First-principles data

At the DFT-LDA level, Fe substituting for vanadium (Fe_{V}) in VPd3 (Pm-3m, no. 221) (1 out of 8) shows a density of states within about 0.4 eV of the Fermi level of 1.049 states/eV per atom, a spin polarisation near the Fermi level of 51.28 % and a largest spin moment on one atom of 3.333 μB.

According to rMS-RPBEl, a neutral Se vacancy (site 7 of 8) in Ti2NbMoSe8 (Cm) (24-atom cell) has a density of states within about 0.4 eV of the Fermi level of 0.500 states/eV per atom, a net spin moment of the cell of 0.001 μB and a largest spin moment on one atom of 0.003 μB.